Calculated properties

Formula  Space group  System  Method  Remark  Result
TiHf3Se8  -  neutral Se vacancy (V_Se) (site 4 of 4) in a sheet, 36-atom host supercell  HSE06  -  calculated largest energy gap near the Fermi level 1.341 eV; calculated HOMO-LUMO energy gap ΔEHL 0.000 eV
BiTe2  C2/m  -  PBEsol+D3(BJ)  doubtful: the gap is so narrow that the bands may be inverted  hole effective mass (harmonic mean over directions) 0.102 m₀